Calculated properties

With r2SCAN on r2SCAN+rVV10 geometries, we obtain for V_O point defect at the 180° DW on (110) in o-Hf0.5Zr0.5O2 (Pca2_1) (with the tetragonal pattern reversed and the polar layers in register, cations ordered in planes that alternate along c, charge +2, defect at (0.25, 0.25, 0.25) of the non-polar parent's cell, 4-fold O site, one defect per 74 Å² of wall, wall moving with oxygen crossing the cation plane) (remark: not checked against measurements; depends on the cell's width; a lower path may be missing; uncorrected for its images' field, which can attract the wall) a domain-wall step barrier through the defect, easier direction of 0.518 eV, an E_a for the wall step through the defect, harder direction of 0.537 eV, an overall DW propagation barrier across the defect site (easier direction) of 0.518 eV and a highest overall energy barrier for domain-wall motion past the defect in the harder direction of 0.537 eV.